monoclinic HfO₂ (P2₁/c), vacancy–C complex (Vac(O)–C(O)), O sites with 4 Hf ligands, mean bond length 2.20 Å, and 3 Hf ligands, mean bond length 2.08 Å, net spin moment 1 μB when the charge is +3 and 0 μB when it is +2, metastable geometry at charge +3 | r2SCAN + one-dimensional multiphonon theory with HSE06 coupling (remark: it has rearranged away from the named sites; one charge is never the lowest (negative U); the host also self-traps holes; the repulsion is overstated; such values missed their lab check badly, and real capture can be far faster) | direct multiphonon capture cross-section at 300 K (hole capture at charge +2) 1.6e-20 cm²
amorphous In-Ga-Zn oxide (In:Ga:Zn = 1:2:1), Zn atom (bonded to 4 O; 3.04 Å from the defect) at an O vacancy with one H 2.4 Å away (charge -1; as H on metal; the missing O was bonded to 3 Ga; the metals nearest to the vacant site are Ga at 1.4 Å, Zn at 2.0 Å, Ga at 2.3 Å, Zn at 3.0 Å and Ga at 3.2 Å) | HSE06 on r2SCAN geometries (remark: such values missed their lab check; a learned potential made the glass; metals trap two of the electrons, and in HSE06 such forms are almost never as stable as charge +1) | quadrupole coupling C_Q of ⁶⁷Zn -20.6 MHz
amorphous In-Ga-Zn-O (In:Ga:Zn = 2:3:1), O atom (neighbours In at 2.06 Å (which has 6 O), In at 2.09 Å (4 O), In at 2.12 Å (6 O); 3.33 Å from the defect) at an O vacancy with one H 4.0 Å away (charge 0; as H on metal; the missing O was bonded to 2 In and 2 Ga; the metals nearest to the vacant site are In at 1.7 Å, Zn at 1.8 Å, Ga at 2.2 Å, Ga at 3.2 Å and Ga at 3.6 Å) | LAK on r2SCAN geometries (remark: not checked against measurements; a learned potential made the glass; it may ionize in a larger cell; this form is never the stable one in HSE06) | isotropic ¹⁷O hyperfine coupling -54.8 MHz | principal ¹⁷O hyperfine value (smallest in size) -44.9 MHz | principal ¹⁷O hyperfine value (middle in size) -45.2 MHz | principal ¹⁷O hyperfine value (largest in size) -74.2 MHz
bare Cu(100), F atom (in F3S, which has no bond to the surface; bonded to S; one of 3 alike) of reacted SF6 (split into F3S (with no bond to the surface) and 3 × F (on Cu)), coverage 0.99 per nm² | r2SCAN ΔSCF on r2SCAN+rVV10 geometries (remark: not checked against measurements; other products may be lower; a charge-transfer final state, so the main line may lie higher) | core-level F 1s binding-energy shift (relative to F bonded to S in gaseous SF6, after adding the adsorbate-free surface's work function) -2.81 eV | final-state (screening) part of the F 1s shift (relative to F bonded to S in gaseous SF6, after adding the adsorbate-free surface's work function) -3.17 eV
wurtzite AlN (P6₃mc), Zr–Be complex (Zr(Al)–Be(Al)), charge +1, spin 1/2, about C1 symmetry, nucleus: N with 4 Al at 1.89 to 1.90 Å, 2.87 Å from the atom with the most spin | r2SCAN on HSE06 geometries (remark: in a test radical the isotropic part was over 25% off the all-electron value) | isotropic ¹⁴N hyperfine coupling a 4.79 MHz | axial ¹⁴N hyperfine coupling b (A∥ = a + 2b) 2.93 MHz
TiSi₂ (Fddd), randomly distributed Pt_Ti substitutional defects, 11.9 defects per 100 lattice sites, i.e. 36% of the Ti sublattice | PBEsol (remark: many defects may have changed form on relaxing; a cell changed shape, which a film might not allow) | root-mean-square displacement of the atoms from their lattice sites 0.31 Å | largest principal strain against the perfect crystal at equal volume (in any cell, uncertain by up to 2 points) 3.5 %
α-quartz SiO2 (P3221), N on O's site next to interstitial Li, in its lowest form at each charge | HSE06 (remark: not checked against measurements) | lowest principal value of the elastic dipole (positive if it expands the crystal) (charge 0) 0.7 eV | middle principal value of the elastic dipole (positive if it expands the crystal) (charge 0) 1.8 eV | highest principal value of the elastic dipole (positive if it expands the crystal) (charge 0) 4.7 eV
bare Ir(111), reaction Ti(NMe2)4 → Ti(NMe2)3* + NMe2* (dissociative adsorption), 1.02 nm² cell | transition-state theory on rev-vdW-DF2//r2SCAN+rVV10 (remark: r2SCAN+rVV10 missed its lab check on barriers; crowded by its periodic images; the saddle may be that of another motion) | log10 of the rate constant of crossing the barrier in s⁻¹ (from the adsorbed state, 100 °C) 5.8 | log10 of the rate constant of crossing the barrier in s⁻¹ (from the adsorbed state, 200 °C) 7.5 | log10 of the rate constant of crossing the barrier in s⁻¹ (from the adsorbed state, 300 °C) 8.6 | log10 of the rate constant of crossing the barrier in s⁻¹ (from the adsorbed state, 400 °C) 9.4
Zn4SeS3 (P-43m), Rh on Zn's site, an ordered alloy | r2SCAN (remark: this charge state isn't settled) | distance from the Rh atom to its nearest neighbour, S (charge +1) 2.34 Å | displacement of the Rh atom from the lattice site (charge +1) 0.09 Å
3C-SiC, Fe-on-Si substitution, 3C polytype, charge +2, spin 1, about Td symmetry, nucleus: Fe with 4 C at 1.91 Å, part of the defect and with the most spin | HSE06 (remark: transition-metal guests' couplings missed their lab check; may be spin-contaminated; the orbital term is left out, and may be large) | principal ⁵⁷Fe hyperfine value (smallest in size) -7.30 MHz | principal ⁵⁷Fe hyperfine value (middle in size) -7.30 MHz | principal ⁵⁷Fe hyperfine value (largest in size) -7.30 MHz | core-polarization part of the isotropic ⁵⁷Fe hyperfine coupling -46.4 MHz
non-crystalline Ga₂O₃, O atom (bonded to 3 Ga; 3.30 Å from the defect) at an O vacancy (charge 0; the missing O was bonded to 4 Ga; nearest metals Ga at 1.2 Å, Ga at 1.7 Å, Ga at 2.2 Å, Ga at 2.5 Å and Ga at 3.5 Å) | r2SCAN (remark: not checked against measurements; a learned potential made the glass; with the core hole its sign may differ) | initial-state O 1s binding-energy shift (relative to its element's mean in the defect-free film) 0.43 eV | initial-state O 1s binding-energy shift (relative to the same atom without the defect) 0.05 eV
Si-I, Zn–S complex (Zn(Si)–S(Si)), overall spin moment 1 μB when the defect charge is +1, 0 μB when it is 0 | DD-r2SCAN (remark: such values missed their lab check) | vertical emission energy if radiative (electron capture at charge +1) 1.00 eV | vertical photoionization energy (hole release from charge +1) 0.15 eV
the gas-phase ligand exchange WH(O)2Cl + BH3 → WH2(O)2 + BH2Cl | r2SCAN-D4//ωB97X-D3(BJ) (remark: not checked against measurements) | reaction enthalpy at 298 K 56.9 kJ/mol
excess chlorine atom in a-Ta₅₀Si₂₀N₃₀, in one cell, at the highest saddle of the easiest endless path, with nearby atoms Ta 2.50, Si 2.54, Ta 2.54, N 2.56, Si 2.60, Ta 2.62, N 2.65 Å away, without zero-point energy | RPBE on rescaled r2SCAN geometries (remark: not checked against measurements; the chain of hops may not join up in DFT; for H in metallic glasses such barriers are mostly above the measured ones; a learned potential made the glass) | activation energy of permeation (per atom, from Cl2 gas) 3.06 eV
In on Si's site with added H near the interface of pseudomorphic Si0.75Ge0.25 on Si(001), 3.4 Å from interface 1 on the Si side | r2SCAN (remark: one site in one model; not checked against measurements) | binding energy (positive if bound) relative to interstitial H 6.8 Å into the Si (Fermi level at the VBM of Si0.75Ge0.25) 0.96 eV | binding energy (positive if bound) relative to interstitial H 6.8 Å into the Si (Fermi level at mid-gap of Si0.75Ge0.25) 0.96 eV | binding energy (positive if bound) relative to interstitial H 6.8 Å into the Si (Fermi level at the CBM of Si0.75Ge0.25) 0.42 eV
a single Ta adatom on bare β-Si3N4(0001) | transition-state theory on r2SCAN+rVV10 (remark: this method missed its lab check on barriers; the surface is metastable, as it has a lower form) | rate per path of hopping in the easiest direction (25 °C) 7.1e-42 s⁻¹ | rate per path of hopping in the easiest direction (100 °C) 4.6e-31 s⁻¹ | rate per path of hopping in the easiest direction (250 °C) 9.5e-19 s⁻¹ | rate per path of hopping in the easiest direction (400 °C) 6.4e-12 s⁻¹